DFT results

TPSS predicts that TiIrO4 in Cmmm (remark: doubtful: it includes the strain energy of another functional's geometry) has a formation energy per atom of -1.85 eV/atom. PBEsol gives tetragonal GaGeScTe4 in I-4m2, no. 119 a formation energy per atom of -0.41 eV/atom.